Computed values

gas-phase ion-pair formation e⁻ + MgH(NEt2) → Mg(NEt2)⁺ (rearranged) + H⁻ + e⁻ | r²SCAN-D4//ωB97X-D3(BJ) (remark: not checked against measurements) | thermochemical threshold at 0 K 8.81 eV